{"compound": "hexagonal IrBa₃O₆", "space_group": "P6₃/mmc", "method": "DFT-r2SCAN", "E_form [eV/atom]": -2.16}
{"compound": "triclinic NiCO₃·5H₂O", "space_group": "P1", "method": "r²SCAN+rVV10", "E_form [eV/atom]": -1.13}
{"compound": "trigonal InAuMgSe₂", "space_group": "P3m1", "method": "r²SCAN+rVV10", "E_form [eV/atom]": -0.68}
{"compound": "monoclinic Ba₂SiSb₆", "space_group": "C2/m", "method": "DFT-r2SCAN", "E_form [eV/atom]": -0.41}
{"compound": "MgBeSe2", "space_group": "I-42d", "method": "r²SCANh", "E_form [eV/atom]": -1.20}
{"compound": "orthorhombic TiBa₂SiP₄", "space_group": "Fddd", "method": "DFT-r2SCAN", "E_form [eV/atom]": -1.01}
{"compound": "triclinic C₁₆TeS₂", "space_group": "P1", "system": "treated as non-magnetic", "method": "r²SCAN+rVV10", "E_form [eV/atom]": 0.03}
{"compound": "Pt2Se", "space_group": "P21/m", "method": "r²SCAN+rVV10", "E_form [eV/atom]": -0.18}
{"compound": "monoclinic TaMgO", "space_group": "P2₁/m", "method": "DFT-r2SCAN", "E_form [eV/atom]": -1.90}
{"compound": "monoclinic Sc₃SrAs₃", "space_group": "P2₁/m", "method": "DFT-r2SCAN", "E_form [eV/atom]": -1.29}
{"compound": "tetragonal Pt₆VTa", "space_group": "P4/mmm", "method": "DFT-r2SCAN", "E_form [eV/atom]": -0.64}
{"compound": "tetragonal GeVO₄", "space_group": "P4̄2₁m", "method": "r²SCAN+U", "E_form [eV/atom]": -2.19}
{"compound": "monoclinic Tl₅Ni₂Sc₄", "space_group": "P2/m", "method": "DFT-r2SCAN", "E_form [eV/atom]": -0.34}
{"compound": "Ta2Ir5Si", "space_group": "P-4m2", "method": "DFT-r2SCAN", "E_form [eV/atom]": -0.69}
{"compound": "triclinic VCr₅O₁₀", "space_group": "P1̄", "method": "r²SCAN+U", "E_form [eV/atom]": -2.32}
{"compound": "orthorhombic MoFe₂O₆", "space_group": "C222", "method": "r²SCAN+U", "E_form [eV/atom]": -1.69}
{"compound": "monoclinic AuGeSe₃", "space_group": "C2/m", "method": "r²SCAN+rVV10", "E_form [eV/atom]": -0.14}
{"compound": "monoclinic iron(II) sulfide", "space_group": "P2/c", "expt.": "FeS (α, P-62c): formation enthalpy = -100 kJ/mol (298 K)", "method": "DFT-r2SCAN", "E_form [eV/atom]": -0.52}
{"compound": "orthorhombic magnesium cyanamide", "space_group": "Pnma", "expt.": "MgCN2 (R-3m): formation enthalpy = -252.3 kJ/mol", "method": "r²SCAN+rVV10", "E_form [eV/atom]": -0.77}
{"compound": "orthorhombic GeBPO₅", "space_group": "Pmmn", "method": "r²SCAN+rVV10", "E_form [eV/atom]": -1.97}
{"compound": "cubic Zn₃Hf", "space_group": "Fm3̄m", "method": "DFT-r2SCAN", "E_form [eV/atom]": -0.09}
{"compound": "orthorhombic TiFe₂K₂O₆", "space_group": "C222₁", "method": "DFT-r2SCAN", "E_form [eV/atom]": -2.15}
{"compound": "monoclinic Cr₃LaAs₃", "space_group": "P2₁/m", "method": "r²SCAN+rVV10", "E_form [eV/atom]": -0.58}
{"compound": "trigonal Ge₂Si", "space_group": "P3̄m1", "method": "DFT-r2SCAN", "E_form [eV/atom]": 0.01}
{"compound": "tetragonal NiNa₂O₂", "space_group": "I4/mmm", "method": "r²SCAN+U", "E_form [eV/atom]": -1.30}
{"compound": "tetragonal ZrAl₂BaO₆", "space_group": "I4/mmm", "method": "DFT-r2SCAN", "E_form [eV/atom]": -3.22}
{"compound": "orthorhombic ZnBaO", "space_group": "Cmcm", "method": "DFT-r2SCAN", "E_form [eV/atom]": -1.83}
{"compound": "triclinic Sc₂SbTe₅", "space_group": "P1", "method": "r²SCAN+rVV10", "E_form [eV/atom]": -0.89}
{"compound": "orthorhombic cesium strontium iodide", "space_group": "Cmcm", "method": "SCAN", "E_form [eV/atom]": -1.86}
{"compound": "Eu3Dy2Si3", "space_group": "C2/m", "method": "DFT-r2SCAN", "E_form [eV/atom]": -0.65}
{"compound": "chalcopyrite CuBS₂", "method": "DFT-r2SCAN", "E_form [eV/atom]": -0.45}
{"compound": "triclinic NbYTlO₂", "space_group": "P1", "method": "DFT-r2SCAN", "E_form [eV/atom]": -2.26}